First-principles data

We ran MACE-MPA-0 (machine-learned potential) on MoTaCN [Pmn2₁, no. 31] and found that its B0 is 223 GPa.

We ran MACE-MPA-0 (machine-learned potential) on CrAuO₂ [Cmcm, no. 63] and found that its ΘD (elastic) is 339.0 K.